We ran hybrid DFT (HSE06) on the Y(Hf)–W(Hf) center in HfZrO4 (HZO) in Pc (polar orthorhombic phase, Hf and Zr in alternate (001) planes, charge -1, spin 1, about C1 symmetry, nucleus: Hf with 7 O at 2.05 to 2.25 Å, 3.53 Å from the atom with the most spin) and found that its Voronoi spin population of the atom is 0.002 electrons and its atomic d spin population ρd (PAW sphere) is 0.001 electrons.